DFT results

K₂ThMo₃O₁₂ (C2/c, monoclinic); r²SCAN; K_0: 39 GPa
Cu₂InAlSe₄ (I-4, tetragonal); r²SCAN; K_0: 66 GPa